B4P2AsSb (R3m) by GFN1-xTB (tight binding) → volume 13 Å³ per atom
WTiCV (R3m) by DFT (PBE) → volume 13 Å³ per atom
HfTiO4 (P-4m2) by SevenNet-0 (machine-learned potential) → volume 11 Å³ per atom
CdHgSe2 (P3m1), (0001)-plane biaxial strain: -1% by PET-MAD-S 1.6 (machine-learned potential) → volume 29 Å³ per atom